Simulation summary

Crystal & System & Method & Bond distance from magnesium to the nearest carboxyl oxygen of the ligand [Å] & Longest Mg–O(carboxyl) bond length [Å] & Minimum Mg–O(H2O) bond distance [Å] & d_max(Mg–OH2) [Å] \\
\hline
water-solvated [Mg(C3H2O4)(H2O)4] complex & octahedral, singlet, ligand bound by 2 carboxyl O; ligand, in any protonation state: malonate & B3LYP-D4/C-PCM with no outer waters & 2.018 & 2.025 & 2.098 & 2.121 \\